Computed values

At the hybrid DFT (HSE06) level, Sc on Hf's site near the interface of monoclinic HfO2(001) on amorphous SiO2 (1.1 Å into the monoclinic HfO2 from interface 2, at a site bonded to 7 O) (remark: one site in one model; a metastable level; this method missed its lab check; includes rebonding) shows an E_opt(0→-1) above the valence-band top of monoclinic HfO₂ of 3.14 eV, an E_rel (q: 0 → -1, after the vertical transition) of 1.86 eV, an E_opt(-1→0) above the valence-band top of monoclinic HfO₂ of 0.15 eV, an E_rel (q: -1 → 0, after the vertical transition) of 1.12 eV and a configuration-coordinate difference ΔQ between the 0 and -1 charge states of 4.5 amu^½ Å.